NaGaTa(PO4)3 in R3c by r²SCAN => ⟨V_Bader⟩(Na) 9.5 Å3, ⟨V_Bader⟩(Ga) 6.6 Å3, ⟨V_Bader⟩(Ta) 8.9 Å3, ⟨V_Bader⟩(P) 2.8 Å3, ⟨V_Bader⟩(O) 16.2 Å3